| formula | symmetry | case | theory | remark | result |
|---|---|---|---|---|---|
| Ga2S2Te | I41md | Ca substituting for Ga, 4.17% Ca | DFT-r2SCAN | - | net spin moment of the cell 1 μB; largest spin moment on one atom 0.296 μB |
| rock-salt MgSe | Fm-3m | Si substituting for Se, 1 in 27 | DFT-r2SCAN | - | net spin moment of the cell 2 μB |
| Mg2CoWO6 | R3 | neutral oxygen vacancy defect (site 1 of 2), 40 atoms/cell | DFT-PBEsol | - | net spin moment of the cell 10 μB; largest spin moment on one atom 2.320 μB |
| Cs2AgF5 | P4/mmm | cesium-site barium, 25% Ba-doped | DFT (LDA) | doubtful: the cells may be in different spin or electronic states, so their differences needn't come from the stated change | net spin moment of the cell 0.013 μB; largest spin moment on one atom 0.028 μB |
| NaGeSb | P63mc | antimony-site tin, site fraction 1/8 | DFT-HSE06 | doubtful | net spin moment of the cell 0.500 μB; largest spin moment on one atom 0.051 μB |
| scheelite-type CaMoO4 | - | calcium-site gadolinium, site fraction 1/4 | DFT-PBEsol | - | net spin moment of the cell 7.997 μB; largest spin moment on one atom 6.836 μB |
| BaNi2As2O8 | R-3 | nickel-site aluminum, site fraction 1/8 | DFT-PBEsol | - | net spin moment of the cell 13 μB; largest spin moment on one atom 1.512 μB |
| Sc2ZnO4 | R3m | neutral zinc-on-scandium antisite defect (4-fold site), 28 atoms/cell | DFT-r2SCAN | - | net spin moment of the cell 1 μB; largest spin moment on one atom 0.125 μB |
| CePd2Ge2 | I4/mmm | germanium-site indium, 25% In-doped | DFT (LDA) | - | net spin moment of the cell 1.468 μB; largest spin moment on one atom 0.660 μB |
| Li2VF6 | P42/mnm | lithium-site zinc, site fraction 1/8 | r2SCAN+rVV10 | - | net spin moment of the cell 5 μB; largest spin moment on one atom 1.148 μB |
| rutile PbO2 | - | lead-site copper, site fraction 1/8 | vdW-DF2 | doubtful: the run may have ended in a false, metastable or unconverged electronic or spin state | net spin moment of the cell 0.001 μB; largest spin moment on one atom 0.000 μB |
| Sr2PAt | R-3m | Si substituting for P, 1 in 7 | mBEEF | - | net spin moment of the cell 0.995 μB; largest spin moment on one atom 0.196 μB |